Calculated properties

Within r2SCAN+rVV10, PbTe (space group P63/mmc) is found to have a theoretical Eg (direct) of 0.70 eV. Experimentally, PbTe (rocksalt, Fm-3m) has a smallest direct gap of 0.32 eV (300 K).
Within r2SCAN, from the optical spectrum, Hf7Ni3 (space group P63mc) is found to have an ωp,intra of 1.66 eV.
AlVO4 (space group R-3) was studied in HSE06, where its theoretical Eg equals 4.52 eV.
Within r2SCAN, for the best-conducting or the mean polarisation, Cu3Au-type Mg3In is found to have an energy of the first plasmon for the polarisation of highest conductivity or averaged over polarisations of 11.53 eV.
Within r2SCAN, NiPd3 (space group I4/mmm) is found to have a maximum local magnetic moment of 1.11 μ_B, a saturation magnetic polarisation Js of 0.40 T, a magnitude of the spin polarisation P at the Fermi energy of 75 % and a magnetic energy difference ΔE = E_other − EFM (lowest-energy other order) of 35 meV per magnetic atom.
Within r2SCAN, TiV4GeB2 (space group I4/mcm) is found to have a mass density of 6.05 g/cm³, an E_hull (compound itself excluded from the hull) of 137 meV/atom and a density of states at the Fermi level of 0.54 per eV per atom.
Within r2SCAN+rVV10, Rb2AgGaAs2 (space group Ibam) is found to have a modulus of rigidity (G) of 13 GPa and a Young's modulus of 35 GPa.
Cu2MoO4 (space group I-42d) was studied in r2SCAN+U, where its modulus of rigidity (G) equals 13 GPa and its Young's modulus equals 37 GPa.